Calculated properties

Crystal	Symmetry	Method	Remark	Total magnetic moment per atom [μB/atom]
DyNiSb2	P4/nmm	r2SCAN meta-GGA	4f moments left out	0.00
Na4CdO3	P21/c	r2SCAN+rVV10	-	0.00
Fe2HfSe4	C2/m	r2SCAN+U+rVV10	-	0.00
Bi1 Cs1 O1	P-3m1	optB86b-vdW	-	0.00
Ba1 O6 Pd1 Sc2	P21/c	r2SCAN+rVV10	-	0.00
B2 Cu1 Ta2	P2/c	r2SCAN meta-GGA	-	0.00
Fe1 Hf1 Si3	P-6m2	r2SCAN meta-GGA	-	0.00
Rb1 Te2 Ti1	R-3m	r2SCAN meta-GGA	the magnetic order is undecided	0.25
Mn2 V1	I4/mmm	r2SCAN meta-GGA	-	0.00
O11 Ta12	I4/mmm	r2SCAN meta-GGA	-	0.00
Bi1 Rh3 S6	R-3	r2SCAN+rVV10	-	0.00
Nb1 Ni2 O5	Cc	r2SCAN+U	-	0.00
Li1 O2 Y1	Pnma	r2SCAN meta-GGA	-	0.00
Si6 Sn1	Cmmm	r2SCAN meta-GGA	-	0.00
Al2 C1 Mn3	P4132	r2SCAN meta-GGA	-	0.00
C5 Co2 Ni1 Ti5	P4/mmm	r2SCAN meta-GGA	-	0.00
Fe3 Ge5 Ni24	Pm-3m	r2SCAN meta-GGA	-	0.60
In1 O5 Ru1 Ti2	P-1	r2SCAN+U	-	0.00
AlB2-type VB2	P6/mmm	r2SCAN meta-GGA	-	0.00
B1 Hf3	Pmn21	r2SCAN meta-GGA	-	0.00
Br1 Cl1 F8 K2 Rb4 Se2 Zr2	P4mm	r2SCAN meta-GGA	-	0.00
Fe3O3(OH)3·H2O	P21	r2SCAN+U+rVV10	-	0.00
Al2 O4 V1	Cmcm	r2SCAN+U	-	0.00
NaCl-type lanthanum phosphide	-	r2SCAN+rVV10	-	0.00